Simulation summary

crystal, space group, functional, bulk modulus [GPa]
Cu₁₂Ni₅Sr₂, "R3̄m, #166", r2SCAN, 114
As₃GeRh₄, "Pm, #6", r2SCAN, 176